PET-OMAD-S (machine-learned potential) gives L12 LuAl$_3$ (#221) (biaxial ε$_∥$ = -1%, (001) plane) (remark: without LO-TO splitting) a highest Γ-point phonon frequency of 278 cm⁻¹.

PET-MAD-S 1.6 (machine-learned potential) predicts that Cd$_3$Se$_2$Te (#156) has a mean atomic volume of 30.9 A^3/atom.